{"compound": "Mg3Al2SnTe8", "space_group": "P-4, #81", "system": "carriers: electrons", "method": "HSE06 with spin-orbit coupling where it matters, at 300 K", "HSE06 electron DOS mass [m₀]": 0.28}